First-principles data

r2SCAN, averaged at 300 K gives ordered Mg₀.₅Cd₀.₅Cl₂ in R3̄m, no. 166 an avg. m_h* of 5.14 m_e.
r2SCAN, averaged at 300 K gives AsCsKP₂ in Fmmm, no. 69 an avg. m_h* of 0.75 m_e.
a calculation of effective masses (r2SCAN on HSE06's structure, without spin-orbit coupling) gives GeLi₂O₆Te in R3, no. 146 an avg. m_h* of 6.31 m_e, an electron effective mass for density of states calculations of 0.55 m_e, a m*_e along the lightest axis of 0.49 m_e, an electron effective mass in the heaviest direction of 0.75 m_e, a splitting between the lowest and next conduction bands at the conduction band minimum of 3.21 eV and a hole density-of-states effective mass of 19.39 m_e.
r2SCAN, averaged at 300 K predicts that ordered W₀.₅Mo₀.₅Te₁.₅Se₀.₅ in Pm, no. 6 has an avg. m_h* of 1.91 m_e.
r2SCAN+D4, averaged at 300 K gives scandium oxyiodide in Pmmn, no. 59 an avg. m_h* of 0.91 m_e.
r2SCAN+rVV10, averaged at 300 K gives defect chalcopyrite CdIn2Te4 in I-4 an avg. m_h* of 0.53 m_e.
a calculation of effective masses (r2SCAN on HSE06's structure, without spin-orbit coupling) gives stannite Cu₂SiTe₄Zn an avg. m_h* of 0.455 m_e, an electron effective mass for density of states calculations of 0.384 m_e, a m*_e along the lightest axis of 0.21 m_e, an electron effective mass in the heaviest direction of 0.29 m_e, a splitting between the lowest and next conduction bands at the conduction band minimum of 1.09 eV and a hole density-of-states effective mass of 1.005 m_e.
r2SCAN, averaged at 300 K predicts that scandium oxybromide in Pmmn, no. 59 has an avg. m_h* of 1.72 m_e.